Computed values

Crystal; Space group; System; Theory; Remark; Result
La2ZnZrO6 (lanthanum zinc zirconium oxide); P21/c; -; r2SCAN+rVV10; -; magnetic moment per atom 0.00 μ_B/atom
Zn4PF5; P2; -; r2SCAN+rVV10; -; formation enthalpy -1.99 eV per atom
Zr2TiMo4CrN3(001); P4/mmm; NM calculation; DFT-PBEsol; -; specific surface energy 1.70 J/m2
Zr2B2N; P-6m2; -; DFT-r2SCAN; -; formation enthalpy -1.38 eV per atom
LaCoHf2N4; Pmma; -; DFT-r2SCAN; the magnetic order is undecided; magnetic moment per atom 0.05 μ_B/atom
Zr5C4Sb; R-3m; -; DFT-r2SCAN; -; "D_calc 6.89 g cm⁻³; ΔE vs. competing phases 32 meV per atom; cohesive energy E_c 7.09 eV per atom; Fermi-level density of states 0.36 per eV per atom"
Cd2AsSe4F; P21/m; -; r2SCAN+rVV10; -; formation enthalpy -0.69 eV per atom
intermetallic LiNiPd2; P4/mmm; -; DFT-r2SCAN; -; "D_calc 8.82 g cm⁻³; ΔE vs. competing phases 86 meV per atom; cohesive energy E_c 3.78 eV per atom; Fermi-level density of states 0.43 per eV per atom"
intermetallic CrRu4Ga2Al; I4/mmm; -; DFT-r2SCAN; -; "rigidity modulus 105 GPa; Young's modulus (Y) 271 GPa"
LaHfSbO5; P4/mmm; -; r2SCAN+rVV10; -; volume 17.2 A^3/atom
NaSbN2; I-42d; -; AFQMC on cohesion (with the RPA's size correction); -; "cohesive energy from auxiliary-field quantum Monte Carlo 3.31 eV per atom; ratio of the correlation contribution to the total cohesive energy 68 %"
Nb12CrGa5C6 (niobium chromium gallium carbide); P-62m; -; DFT-r2SCAN; -; "maximum local magnetic moment 3.61 μB; energetic preference for ferromagnetism over the lowest-lying alternative ordering -12 meV per magnetic atom"
LiHg2Ni4AlO8; P2/m; (101) surface; r2SCAN+U; may be polar; specific surface energy 0.89 J/m2
SrCuCrF6; P21; -; r2SCAN+U; -; volume 13.1 A^3/atom
Ba2HF3(111); Pn-3m; -; DFT-r2SCAN; -; E_vac − E_VBM 4.37 eV
Zr9C (zirconium carbide); P-3m1; -; DFT-r2SCAN; -; "D_calc 6.32 g cm⁻³; ΔE vs. competing phases 81 meV per atom; cohesive energy E_c 6.02 eV per atom; Fermi-level density of states 0.70 per eV per atom"
Hg2SeS4; C2; -; DFT-r2SCAN; -; gravimetric O2 uptake in the first step 5.3 %
thallium bismuth telluride; R-3m; start: HSE06; G₀W₀@HSE06 with spin-orbit coupling; -; energy margin of the topological classification (G0W0) 0.29 eV
SrTiO; P2/c; -; DFT-r2SCAN; -; Fermi-level density of states 0.31 per eV per atom
Fe5Ga2O10 (iron gallium oxide); C2; -; r2SCAN+U; -; formation enthalpy -1.79 eV per atom
NaSmUO5 (sodium samarium uranium oxide); P21/c; -; DFT-r2SCAN; -; volume 15.2 A^3/atom
Zn9Be2Mn2As2Te10; P-4m2; (201) surface; r2SCAN+rVV10; may be polar; specific surface energy 0.56 J/m2
Hf2NbO6 (hafnium niobium oxide); P21/c; -; DFT-r2SCAN; -; "D_calc 8.68 g cm⁻³; ΔE vs. competing phases 27 meV per atom; cohesive energy E_c 7.46 eV per atom"
MoFe3Al6Si2 (molybdenum iron aluminum silicide); P4/mmm; -; DFT-r2SCAN; -; "D_calc 5.12 g cm⁻³; ΔE vs. competing phases 24 meV per atom; cohesive energy E_c 4.49 eV per atom; Fermi-level density of states 0.07 per eV per atom"